Relaxed structures from a DFT study of a Ge dangling bond (backed by two Si and one Ge) near the interface of SiO2 on relaxed Si0.75Ge0.25(001)

They can include metastable forms and reference structures, such as a clean host or a free molecule. Learned potentials proposed many of the starting structures, and made any amorphous part.

A reaction's end (Ge24H6NO72Si112, net moment 1 μB), relaxed in r2SCAN:
215
Lattice="10.9898 0 0 0 10.9898 0 0.0872 0.6446 30.3031" pbc="T T T"
O 10.63 5.248 0.149
H 2.724 8.349 0.052
O 10.913 0.379 0.327
O 3.503 10.963 0.412
O 5.288 9.135 0.453
Ge 6.603 1.221 0.577
Ge 1.724 7.328 0.579
Si 4.688 4.718 0.74
Si 6.565 6.279 0.756
Si 9.86 10.203 0.812
Si 0.951 1.541 0.867
Si 9.501 4.373 0.925
Si 2.734 0.409 1.836
Si 5.765 8.246 1.758
Si 2.873 5.709 1.924
Si 5.589 2.92 1.972
Si 0.106 8.509 1.956
Si 8.202 0.218 2.082
Si 10.821 2.977 2.223
Si 8.205 5.674 2.29
Si 4.144 1.621 3.3
Si 1.444 4.346 3.301
Si 4.209 7.117 3.267
Si 6.94 9.677 3.305
Si 1.539 9.836 3.268
Si 9.687 7.16 3.354
Si 9.524 1.56 3.518
Si 6.928 4.167 3.502
Ge 5.5 0.124 4.635
Ge 0.063 0.146 4.699
Si 2.798 2.979 4.69
Ge 0.051 5.707 4.704
Ge 5.501 5.658 4.713
Si 2.857 8.467 4.671
Si 8.336 8.462 4.753
Si 8.272 2.917 4.917
Ge 1.438 1.592 6.102
Si 4.127 4.304 6.132
Ge 1.462 7.108 6.1
Ge 6.947 7.055 6.112
Si 4.158 9.794 6.109
Si 9.678 9.793 6.149
Ge 6.869 1.497 6.169
Si 9.678 4.325 6.158
Si 2.811 0.175 7.479
Si 5.495 2.932 7.498
Si 0.048 2.952 7.495
Si 2.794 5.682 7.49
Si 8.308 5.673 7.511
Si 0.046 8.44 7.507
Si 5.534 8.447 7.468
Si 8.313 11.145 7.514
Si 9.661 1.575 8.841
Si 1.438 4.295 8.837
Si 6.932 4.273 8.833
Si 4.156 7.082 8.82
Si 1.451 9.789 8.847
Si 6.931 9.778 8.837
Si 4.137 1.571 8.853
Si 9.646 7.075 8.853
Si 8.315 2.936 10.198
Si 2.8 2.954 10.197
Ge 11.004 5.641 10.204
Ge 5.514 5.66 10.184
Si 2.819 8.432 10.207
Si 8.282 8.441 10.195
Ge 0.046 11.162 10.22
Ge 5.538 11.165 10.209
Ge 1.456 1.603 11.635
Ge 6.952 1.594 11.632
Si 4.134 4.294 11.591
Si 9.638 4.266 11.618
Ge 1.436 7.03 11.603
Ge 6.915 7.066 11.602
Si 4.171 9.78 11.6
Si 9.625 9.778 11.579
Si 8.283 5.644 12.941
Si 10.96 8.389 12.902
Si 0.037 2.966 13.012
Si 5.534 3.01 12.956
Si 2.782 5.603 12.993
Si 5.496 8.417 12.984
Si 2.863 11.172 12.955
Si 8.325 11.15 12.98
Si 1.389 9.763 14.137
Si 4.257 1.595 14.303
Si 9.665 1.587 14.338
Si 6.854 4.415 14.35
Si 4.074 7.045 14.313
Si 9.643 6.974 14.3
Si 6.97 9.73 14.292
Si 1.45 4.246 14.434
Si 8.226 2.988 15.604
Si 2.643 8.407 15.574
Ge 0.089 11.111 15.633
Si 8.332 8.371 15.664
Ge 5.675 11.155 15.659
Si 2.843 2.827 15.757
Ge 0.094 5.728 15.814
Ge 5.464 5.826 15.8
Ge 3.766 10.115 16.722
Si 2.05 0.794 16.833
Si 10.108 9.332 16.867
Si 7.083 1.561 17.019
Si 0.881 7.706 16.993
Si 4.21 4.252 17.09
Ge 9.569 4.283 17.133
Si 6.849 7.299 17.16
H 10.73 2.03 17.341
O 8.346 0.979 17.956
N 10.598 2.799 18.002
O 3.295 5.085 18.231
O 7.462 6.218 18.218
O 6.268 8.46 18.19
H 3.916 9.75 18.187
Si 5.472 2.647 18.283
H 0.521 3.053 18.376
O 9.7 9.756 18.426
O 1.84 0.701 18.513
O 1.115 7.602 18.649
O 4.34 1.538 18.735
H 10.064 2.415 18.78
Si 8.669 5.506 18.995
Si 8.802 10.916 19.098
O 0.865 5.116 19.332
Si 2.891 1.525 19.436
O 2.195 2.983 19.393
Si 2.378 4.566 19.454
O 9.753 6.614 19.49
O 6.12 3.171 19.678
Si 0.367 6.623 19.695
Si 6.412 9.081 19.679
O 7.445 10.321 19.731
O 9.702 0.731 20.215
O 4.966 9.611 20.213
O 8.068 4.773 20.314
Si 6.607 4.226 20.78
O 6.945 7.999 20.779
O 2.959 4.919 20.902
O 5.513 5.41 20.876
O 3.768 7.393 20.918
O 3.104 1.098 20.965
O 0.769 6.917 21.223
Si 4.161 8.878 21.424
Si 4.097 5.906 21.459
Si 10.238 11.321 21.712
O 2.84 9.678 21.869
O 9.921 9.748 21.854
O 0.832 0.511 21.973
Si 2.417 11.226 22.144
O 6.752 3.449 22.174
Si 6.712 8.043 22.392
O 5.24 8.701 22.644
O 9.419 1.161 22.82
Si 0.429 6.659 22.781
O 6.84 6.548 22.964
O 4.029 5.868 23.063
O 10.103 7.511 23.121
O 7.814 8.937 23.145
O 10.921 5.167 23.161
Si 9.423 8.949 23.163
O 2.967 0.626 23.605
Si 6.336 3.101 23.696
O 1.739 7.016 23.669
O 4.979 2.248 23.768
Si 9.048 1.848 24.242
O 7.48 2.165 24.31
Si 3.085 6.35 24.294
O 9.895 3.192 24.377
Si 7.032 5.889 24.435
O 6.198 4.501 24.504
Si 10.029 4.78 24.468
O 9.899 9.596 24.526
O 8.592 5.515 24.567
Si 3.92 1.413 24.659
O 2.757 5.058 25.183
O 3.882 7.429 25.189
O 9.368 0.924 25.514
O 3.005 2.473 25.453
O 6.482 6.965 25.521
O 10.824 5.177 25.806
Si 10.068 10.502 25.818
O 4.644 11.448 25.757
O 0.668 10.681 26.029
Si 3.142 3.885 26.214
Si 5.122 7.541 26.238
O 5.228 9.083 26.715
O 4.6 4.08 26.878
O 9.407 9.81 27.122
Si 4.49 10.488 27.075
O 2.906 10.265 27.315
Si 10.568 5.135 27.398
Si 1.43 10.869 27.446
O 2.154 3.901 27.461
O 4.862 6.614 27.535
O 9.072 5.659 27.734
O 1.36 1.436 27.808
O 10.708 3.613 27.983
Si 5.138 5.087 28.026
O 6.706 4.722 28.136
O 0.664 6.156 28.05
Si 1.173 2.951 28.299
O 0.616 10.014 28.549
O 5.059 11.114 28.47
Si 10.048 9.53 28.585
Si 7.945 5.444 28.872
O 10.084 7.984 28.998
Si 0.314 6.978 29.412
O 4.433 4.923 29.472
O 7.371 6.825 29.539
H 7.399 2.393 29.643
O 9.234 10.339 29.715
O 1.549 3.025 29.857
O 8.558 4.49 30.045
Si 5.066 11.239 30.118

A reaction's end (Ge24H6NO72Si112, net moment 1 μB), relaxed in r2SCAN:
215
Lattice="10.9898 0 0 0 10.9898 0 0.0872 0.6446 30.3031" pbc="T T T"
H 2.712 8.32 0.01
O 10.612 5.226 0.11
O 10.901 0.36 0.306
O 5.258 9.119 0.439
O 3.483 10.954 0.389
Ge 6.594 1.194 0.545
Ge 1.707 7.298 0.524
Si 4.674 4.683 0.716
Si 6.548 6.253 0.719
Si 9.847 10.181 0.777
Si 0.93 1.524 0.86
Si 9.485 4.353 0.887
Si 5.756 8.218 1.723
Si 2.721 0.391 1.813
Si 5.59 2.893 1.944
Si 2.859 5.685 1.88
Si 0.101 8.483 1.909
Si 8.193 0.192 2.049
Si 10.799 2.961 2.202
Si 8.194 5.656 2.252
Si 4.204 7.082 3.229
Si 1.533 9.803 3.229
Si 4.147 1.594 3.269
Si 1.442 4.319 3.262
Si 9.688 7.134 3.31
Si 6.939 9.647 3.269
Si 9.517 1.529 3.486
Si 6.931 4.141 3.465
Ge 5.508 0.099 4.598
Si 2.861 8.44 4.633
Ge 0.071 0.122 4.66
Si 2.805 2.956 4.656
Ge 5.507 5.631 4.675
Ge 0.058 5.686 4.66
Si 8.344 8.436 4.716
Si 8.275 2.89 4.882
Ge 6.877 1.468 6.13
Ge 1.452 1.56 6.059
Si 4.141 4.279 6.095
Si 9.696 4.296 6.104
Ge 6.96 7.021 6.068
Ge 1.471 7.078 6.057
Si 4.171 9.765 6.064
Si 9.693 9.768 6.108
Si 0.069 2.929 7.448
Si 5.557 8.42 7.423
Si 2.831 11.142 7.437
Si 5.516 2.906 7.463
Si 8.334 5.642 7.462
Si 2.811 5.663 7.453
Si 0.072 8.416 7.468
Si 8.331 11.125 7.474
Si 4.165 1.538 8.814
Si 9.69 1.552 8.795
Si 6.964 4.246 8.791
Si 1.453 4.272 8.794
Si 9.68 7.032 8.805
Si 4.189 7.054 8.781
Si 1.476 9.769 8.81
Si 6.951 9.751 8.791
Ge 5.565 5.647 10.139
Si 8.312 8.403 10.143
Si 2.828 2.931 10.156
Si 8.351 2.909 10.171
Ge 0.055 5.621 10.178
Si 2.857 8.413 10.18
Ge 5.573 11.139 10.176
Ge 0.084 11.154 10.178
Si 4.189 4.275 11.523
Si 9.671 9.741 11.502
Ge 6.996 1.546 11.596
Ge 1.492 1.582 11.602
Si 9.682 4.246 11.589
Ge 1.489 7.002 11.571
Ge 6.95 7.048 11.573
Si 4.213 9.762 11.579
Si 5.573 2.98 12.897
Si 8.324 5.636 12.922
Si 11.021 8.387 12.851
Si 8.377 11.078 12.93
Si 2.901 11.162 12.94
Si 0.09 2.949 12.994
Si 2.873 5.593 12.957
Si 5.552 8.403 12.98
Si 1.432 9.746 14.123
Si 9.709 6.988 14.242
Si 9.714 1.509 14.258
Si 4.31 1.588 14.276
Si 6.882 4.375 14.288
Si 4.154 7.025 14.329
Si 7.024 9.702 14.306
Si 1.537 4.252 14.382
Si 8.269 2.914 15.453
Si 2.712 8.414 15.568
Ge 0.153 11.116 15.611
Ge 5.724 11.165 15.643
Si 2.901 2.827 15.734
Ge 0.211 5.786 15.695
Si 8.392 8.319 15.674
Ge 5.549 5.775 15.809
Ge 3.784 10.174 16.693
Si 2.056 0.871 16.846
Ge 9.792 4.141 16.771
Si 10.163 9.337 16.832
Si 7.124 1.599 16.983
Si 0.939 7.726 16.977
Si 4.233 4.255 17.103
Si 6.997 7.142 17.217
N 10.861 2.789 17.489
H 10.252 2.024 17.757
O 8.364 0.958 17.893
H 4.014 9.767 18.137
O 3.285 5.096 18.21
O 7.648 6.028 18.222
O 6.351 8.281 18.232
Si 5.579 2.743 18.316
H 0.349 3.08 18.332
O 9.747 9.767 18.382
O 1.982 0.723 18.521
O 1.13 7.645 18.64
O 4.472 1.679 18.919
Si 8.819 10.911 19.047
H 9.344 4.289 19.054
O 0.823 5.175 19.256
O 2.206 3.016 19.401
Si 2.319 4.597 19.413
Si 8.676 5.547 19.38
Si 2.956 1.599 19.476
O 6.418 3.388 19.562
O 9.759 6.739 19.582
O 7.458 10.278 19.643
Si 0.379 6.677 19.698
Si 6.442 9.028 19.667
O 9.683 0.706 20.189
O 4.985 9.573 20.161
O 7.899 5.201 20.758
O 5.322 5.391 20.847
O 6.961 8.006 20.828
Si 6.535 4.344 20.856
O 2.798 4.99 20.894
O 3.699 7.434 20.936
O 3.086 1.166 21.017
O 0.801 6.933 21.234
Si 4.149 8.911 21.394
Si 3.954 5.935 21.464
Si 10.197 11.304 21.68
O 2.833 9.724 21.823
O 9.86 9.735 21.841
O 0.787 0.493 21.96
Si 2.375 11.248 22.139
O 6.538 3.413 22.159
Si 6.669 8.058 22.427
O 5.212 8.759 22.632
O 9.368 1.145 22.784
Si 0.397 6.655 22.772
O 6.701 6.562 23.008
O 10.88 5.157 23.134
O 3.93 5.864 23.067
O 10.06 7.495 23.093
O 7.786 8.911 23.212
Si 9.396 8.938 23.159
O 2.883 0.607 23.63
Si 6.24 3.082 23.704
O 1.663 7.012 23.726
O 4.87 2.264 23.831
Si 8.967 1.829 24.192
O 7.392 2.112 24.25
O 9.777 3.195 24.328
Si 3.016 6.335 24.317
Si 9.967 4.775 24.426
O 6.18 4.477 24.529
O 8.553 5.552 24.542
Si 6.98 5.884 24.451
O 9.933 9.587 24.504
Si 3.828 1.387 24.688
O 2.709 5.025 25.193
O 3.837 7.398 25.214
O 9.302 0.911 25.471
O 2.909 2.425 25.51
O 6.443 6.931 25.573
O 10.779 5.12 25.773
Si 10.04 10.513 25.789
O 4.582 11.411 25.758
O 0.63 10.738 26.037
Si 3.093 3.856 26.224
Si 5.074 7.506 26.263
O 5.179 9.048 26.741
O 4.566 4.036 26.864
O 9.377 9.806 27.09
Si 4.442 10.457 27.074
O 2.861 10.238 27.332
Si 10.534 5.102 27.361
O 2.132 3.911 27.493
Si 1.396 10.872 27.454
O 4.805 6.573 27.557
O 9.037 5.625 27.701
O 1.359 1.428 27.862
O 10.683 3.594 27.981
Si 5.101 5.04 28.012
O 0.62 6.144 27.999
O 6.672 4.685 28.121
Si 1.152 2.95 28.314
O 0.576 9.998 28.538
O 5.031 11.098 28.456
Si 10.01 9.514 28.551
Si 7.916 5.411 28.84
O 10.046 7.968 28.97
Si 0.28 6.959 29.364
O 4.41 4.854 29.464
O 7.351 6.797 29.506
H 7.393 2.361 29.612
O 9.202 10.322 29.691
O 1.522 3.041 29.874
O 8.535 4.464 30.019
Si 5.045 11.221 30.096

A reaction's end (Ge24H6NO72Si112, net moment 1 μB), relaxed in HSE06:
215
Lattice="10.9898 0 0 0 10.9898 0 0.0872 0.6446 30.3031" pbc="T T T"
H 2.724 8.337 0.047
O 10.613 5.264 0.15
O 10.917 0.354 0.337
O 5.301 9.115 0.439
O 3.521 10.939 0.414
Ge 6.612 1.204 0.561
Ge 1.722 7.315 0.571
Si 4.695 4.718 0.737
Si 0.96 1.521 0.84
Si 6.575 6.265 0.763
Si 9.867 10.183 0.82
Si 9.502 4.368 0.921
Si 5.772 8.235 1.748
Si 2.741 0.399 1.82
Si 2.877 5.702 1.917
Si 5.595 2.907 1.953
Si 0.113 8.493 1.956
Si 8.207 0.208 2.073
Si 10.838 2.968 2.196
Si 8.211 5.66 2.293
Si 4.148 1.615 3.283
Si 1.452 4.334 3.286
Si 4.212 7.113 3.251
Si 9.69 7.15 3.348
Si 6.946 9.667 3.293
Si 1.546 9.829 3.254
Si 9.534 1.558 3.495
Si 6.928 4.151 3.487
Ge 5.506 0.117 4.615
Ge 0.07 0.142 4.678
Si 2.806 2.972 4.673
Ge 0.058 5.696 4.688
Ge 5.505 5.651 4.692
Si 2.865 8.463 4.656
Si 8.341 8.455 4.741
Si 8.28 2.908 4.898
Ge 6.876 1.488 6.148
Ge 1.445 1.585 6.083
Si 4.132 4.298 6.112
Si 9.683 4.318 6.138
Ge 6.951 7.046 6.093
Ge 1.469 7.101 6.08
Si 4.164 9.789 6.09
Si 9.686 9.789 6.128
Si 5.54 8.442 7.445
Si 2.819 0.17 7.457
Si 0.053 2.947 7.471
Si 5.502 2.928 7.473
Si 2.801 5.676 7.468
Si 8.315 5.666 7.489
Si 0.053 8.436 7.484
Si 8.322 11.138 7.492
Si 4.144 1.567 8.826
Si 9.668 1.572 8.813
Si 1.443 4.288 8.81
Si 6.939 4.267 8.806
Si 4.162 7.078 8.793
Si 9.652 7.071 8.826
Si 1.46 9.784 8.821
Si 6.938 9.771 8.809
Si 2.806 2.949 10.164
Si 8.322 2.932 10.166
Ge 11.01 5.636 10.173
Ge 5.521 5.657 10.152
Si 2.827 8.428 10.177
Si 8.289 8.436 10.164
Ge 0.057 11.163 10.187
Ge 5.546 11.161 10.178
Si 9.633 9.779 11.537
Ge 1.468 1.599 11.608
Ge 6.961 1.59 11.599
Si 4.139 4.29 11.553
Si 9.644 4.262 11.584
Ge 1.443 7.026 11.568
Ge 6.92 7.063 11.572
Si 4.178 9.775 11.566
Si 5.536 3.007 12.912
Si 8.289 5.638 12.904
Si 10.967 8.394 12.853
Si 8.34 11.145 12.938
Si 2.875 11.163 12.923
Si 0.044 2.966 12.973
Si 2.792 5.598 12.953
Si 5.501 8.417 12.95
Si 1.394 9.758 14.098
Si 9.648 6.986 14.241
Si 6.985 9.728 14.246
Si 4.27 1.589 14.263
Si 9.674 1.583 14.294
Si 6.852 4.408 14.303
Si 4.077 7.043 14.274
Si 1.457 4.246 14.391
Si 8.233 2.985 15.549
Si 2.646 8.405 15.533
Si 8.343 8.37 15.615
Ge 0.102 11.112 15.586
Ge 5.703 11.161 15.616
Si 2.853 2.82 15.706
Ge 0.1 5.753 15.743
Ge 5.469 5.82 15.755
Ge 3.792 10.11 16.666
Si 2.072 0.78 16.785
Si 10.117 9.336 16.819
Si 7.111 1.567 16.992
Si 4.216 4.236 17.039
Ge 9.571 4.315 17.044
Si 0.883 7.707 16.956
H 0.27 2.435 17.129
Si 6.862 7.29 17.109
N 10.646 2.848 17.831
O 8.374 1.007 17.954
H 9.991 2.122 18.12
O 6.277 8.444 18.141
H 3.936 9.747 18.134
Si 5.475 2.638 18.234
O 3.301 5.045 18.191
O 7.482 6.211 18.159
O 9.697 9.76 18.372
O 1.859 0.69 18.461
H 0.23 3.124 18.624
O 1.104 7.573 18.608
O 4.341 1.528 18.66
Si 8.673 5.483 18.941
Si 8.814 10.907 19.076
O 0.88 5.09 19.297
Si 2.906 1.508 19.389
O 2.205 2.957 19.392
Si 2.391 4.537 19.419
O 9.759 6.572 19.458
O 6.083 3.165 19.641
Si 6.418 9.063 19.628
Si 0.371 6.592 19.66
O 7.447 10.306 19.674
O 9.715 0.687 20.204
O 8.057 4.738 20.242
O 4.973 9.586 20.16
Si 6.606 4.202 20.738
O 6.953 7.986 20.729
O 3.151 1.063 20.907
O 2.974 4.916 20.858
O 5.526 5.392 20.869
O 3.787 7.381 20.897
O 0.762 6.886 21.189
Si 4.107 5.893 21.434
Si 4.182 8.868 21.386
Si 10.283 11.321 21.693
O 2.868 9.671 21.844
O 0.877 0.527 21.92
O 9.994 9.753 21.886
O 6.773 3.416 22.122
Si 2.456 11.223 22.101
Si 6.731 8.04 22.341
O 5.266 8.705 22.597
O 9.483 1.177 22.8
Si 0.436 6.647 22.753
O 6.857 6.556 22.933
O 4.024 5.852 23.035
O 10.927 5.163 23.149
O 10.122 7.506 23.102
O 7.836 8.941 23.069
Si 9.439 8.94 23.155
O 2.998 0.632 23.562
Si 6.371 3.081 23.648
O 1.747 7.004 23.635
O 5.028 2.212 23.736
Si 9.091 1.85 24.218
O 7.524 2.161 24.267
Si 3.087 6.339 24.267
O 9.923 3.197 24.382
O 6.219 4.484 24.443
Si 7.039 5.881 24.395
Si 10.036 4.785 24.456
O 8.596 5.51 24.536
Si 3.952 1.404 24.625
O 9.837 9.543 24.559
O 2.76 5.055 25.164
O 3.887 7.414 25.163
O 3.053 2.481 25.407
O 9.4 0.918 25.484
O 6.477 6.944 25.485
O 4.647 11.436 25.738
O 10.812 5.196 25.799
Si 10.056 10.484 25.813
O 0.662 10.62 26.003
Si 3.156 3.881 26.188
Si 5.128 7.531 26.207
O 5.23 9.074 26.678
O 4.6 4.097 26.872
O 9.392 9.841 27.137
Si 4.491 10.473 27.051
O 2.908 10.253 27.287
O 2.154 3.867 27.422
Si 10.565 5.123 27.388
Si 1.427 10.842 27.411
O 4.881 6.62 27.514
O 1.341 1.414 27.742
O 9.072 5.639 27.74
O 10.709 3.594 27.947
Si 5.141 5.098 28.02
O 6.703 4.717 28.144
O 0.664 6.127 28.054
Si 1.168 2.921 28.253
O 0.621 10.009 28.533
O 5.055 11.086 28.455
Si 10.054 9.53 28.579
Si 7.946 5.43 28.878
O 10.096 7.979 28.96
Si 0.31 6.969 29.399
O 4.436 4.951 29.465
O 7.378 6.808 29.549
H 7.412 2.378 29.628
O 9.247 10.314 29.728
O 1.543 2.976 29.81
O 8.56 4.477 30.048
Si 5.074 11.215 30.102

A reaction's end (Ge24H6NO72Si112, net moment 1 μB), relaxed in HSE06:
215
Lattice="10.9898 0 0 0 10.9898 0 0.0872 0.6446 30.3031" pbc="T T T"
H 2.721 8.341 0.048
O 10.605 5.28 0.158
O 10.91 0.353 0.334
O 5.295 9.116 0.435
O 3.518 10.937 0.41
Ge 6.604 1.205 0.551
Ge 1.715 7.316 0.555
Si 4.689 4.715 0.727
Si 0.954 1.52 0.829
Si 6.571 6.261 0.751
Si 9.861 10.18 0.81
Si 9.498 4.37 0.916
Si 5.768 8.231 1.736
Si 2.734 0.398 1.81
Si 5.587 2.905 1.945
Si 2.869 5.704 1.902
Si 0.106 8.491 1.945
Si 8.199 0.208 2.061
Si 10.833 2.967 2.186
Si 8.201 5.658 2.286
Si 4.204 7.11 3.239
Si 1.535 9.827 3.244
Si 4.14 1.614 3.273
Si 1.445 4.335 3.273
Si 9.681 7.15 3.337
Si 6.939 9.668 3.281
Si 9.526 1.558 3.482
Si 6.917 4.151 3.479
Ge 5.498 0.117 4.604
Si 2.857 8.463 4.646
Ge 0.062 0.144 4.668
Si 2.797 2.973 4.664
Ge 0.05 5.695 4.674
Ge 5.496 5.652 4.683
Si 8.332 8.457 4.731
Si 8.273 2.908 4.887
Ge 6.866 1.487 6.134
Ge 1.433 1.588 6.07
Si 4.123 4.301 6.101
Si 9.677 4.32 6.125
Ge 6.939 7.047 6.08
Ge 1.457 7.099 6.065
Si 4.157 9.791 6.079
Si 9.676 9.794 6.117
Si 2.809 0.179 7.444
Si 5.534 8.443 7.439
Si 0.045 2.948 7.466
Si 5.496 2.929 7.463
Si 2.789 5.681 7.461
Si 8.308 5.672 7.477
Si 0.048 8.439 7.473
Si 8.309 11.142 7.485
Si 4.139 1.568 8.819
Si 9.655 1.573 8.811
Si 1.428 4.296 8.806
Si 6.929 4.274 8.794
Si 4.157 7.075 8.789
Si 9.647 7.071 8.818
Si 1.446 9.799 8.807
Si 6.924 9.778 8.808
Si 8.306 2.939 10.173
Si 2.8 2.951 10.169
Ge 11.004 5.646 10.176
Ge 5.523 5.662 10.152
Si 2.819 8.445 10.17
Si 8.28 8.441 10.171
Ge 0.048 11.169 10.191
Ge 5.541 11.172 10.187
Si 9.626 9.786 11.547
Ge 1.451 1.604 11.607
Ge 6.943 1.597 11.616
Si 4.145 4.296 11.552
Si 9.636 4.272 11.587
Ge 1.433 7.05 11.553
Ge 6.91 7.065 11.577
Si 4.169 9.79 11.572
Si 2.794 5.635 12.93
Si 8.275 5.647 12.928
Si 10.963 8.393 12.875
Si 2.848 11.173 12.941
Si 0.048 2.981 12.986
Si 5.516 3.008 12.957
Si 5.504 8.429 12.963
Si 8.341 11.17 12.961
Si 1.373 9.767 14.123
Si 4.226 1.584 14.299
Si 9.678 1.605 14.323
Si 6.86 4.401 14.338
Si 4.086 7.045 14.286
Si 9.65 6.976 14.271
Si 6.976 9.751 14.26
Si 1.459 4.309 14.36
Si 2.639 8.403 15.536
Si 8.265 3.007 15.602
Si 8.348 8.39 15.62
Ge 0.103 11.14 15.616
Ge 5.666 11.162 15.637
Si 2.751 2.922 15.832
Ge 0.068 5.71 15.782
Ge 5.487 5.834 15.776
Ge 3.766 10.098 16.695
Si 2.044 0.766 16.846
Si 10.129 9.34 16.826
H 1.66 3.298 16.864
Si 0.876 7.687 16.944
Si 7.107 1.555 16.983
Si 4.252 4.263 17.086
Si 6.894 7.29 17.12
Ge 9.692 4.156 17.161
N 10.711 2.728 17.758
O 8.32 0.904 17.918
H 10.075 1.966 17.941
O 7.527 6.193 18.128
H 3.964 9.681 18.141
Si 5.5 2.632 18.248
O 6.303 8.434 18.153
O 3.371 5.062 18.266
O 9.716 9.737 18.383
O 1.892 0.673 18.513
H 0.203 2.933 18.622
O 1.115 7.571 18.592
O 4.374 1.511 18.666
Si 8.712 5.451 18.926
Si 8.818 10.883 19.079
O 0.907 5.09 19.295
Si 2.95 1.497 19.421
Si 2.409 4.529 19.45
O 9.777 6.568 19.448
O 2.284 2.95 19.463
Si 0.387 6.585 19.648
Si 6.434 9.042 19.646
O 6.124 3.139 19.654
O 7.478 10.265 19.722
O 9.715 0.673 20.199
O 4.988 9.573 20.171
O 8.062 4.763 20.25
Si 6.627 4.199 20.74
O 6.946 7.946 20.736
O 3.213 1.03 20.931
O 2.948 4.932 20.907
O 5.519 5.363 20.87
O 3.807 7.372 20.916
O 0.769 6.901 21.179
Si 4.114 5.881 21.448
Si 4.197 8.858 21.4
Si 10.303 11.316 21.676
O 0.9 0.523 21.899
O 2.88 9.651 21.867
O 10.021 9.747 21.887
O 6.793 3.421 22.134
Si 2.473 11.206 22.105
Si 6.739 8.021 22.346
O 5.283 8.701 22.613
Si 0.457 6.65 22.74
O 9.512 1.168 22.796
O 6.855 6.539 22.946
O 10.944 5.167 23.144
O 4.061 5.849 23.056
O 10.152 7.51 23.121
O 7.855 8.92 23.06
Si 9.456 8.936 23.149
O 2.998 0.62 23.575
O 1.77 7 23.624
O 5.034 2.213 23.743
Si 6.387 3.068 23.651
Si 9.103 1.846 24.203
O 7.529 2.123 24.257
Si 3.102 6.336 24.266
O 9.908 3.209 24.361
Si 10.045 4.794 24.443
Si 7.051 5.871 24.405
O 6.254 4.462 24.47
O 8.614 5.533 24.548
Si 3.955 1.4 24.623
O 9.829 9.553 24.556
O 2.763 5.054 25.166
O 3.888 7.411 25.178
O 3.055 2.474 25.411
O 9.436 0.937 25.484
O 6.481 6.93 25.499
O 4.65 11.433 25.741
O 10.824 5.181 25.796
Si 10.066 10.492 25.804
O 0.674 10.603 26.004
Si 3.157 3.877 26.182
Si 5.134 7.526 26.212
O 5.239 9.069 26.687
O 4.599 4.092 26.872
Si 4.496 10.468 27.047
O 9.394 9.855 27.131
O 2.915 10.242 27.3
O 2.155 3.863 27.419
Si 10.566 5.11 27.378
Si 1.434 10.832 27.41
O 4.885 6.619 27.526
O 1.347 1.404 27.745
O 9.074 5.629 27.736
O 10.708 3.584 27.948
Si 5.138 5.094 28.016
O 0.661 6.114 28.058
Si 1.17 2.914 28.244
O 6.699 4.708 28.151
O 0.622 10.007 28.538
O 5.059 11.088 28.452
Si 10.054 9.533 28.568
Si 7.947 5.424 28.869
O 10.091 7.979 28.945
Si 0.3 6.968 29.388
O 4.43 4.941 29.462
O 7.383 6.804 29.545
H 7.402 2.384 29.62
O 9.242 10.307 29.723
O 1.543 2.974 29.805
O 8.56 4.474 30.045
Si 5.069 11.214 30.093
